According to DFT (PBEsol), GeLuPd (space group P63mc) has a ΔH_f of -0.93 eV atom⁻¹.
According to DFT (LDA), thallium indium sulfide-II (space group R-3m) (remark: doubtful: it includes the strain energy of another functional's geometry) has a ΔH_f of -0.61 eV atom⁻¹.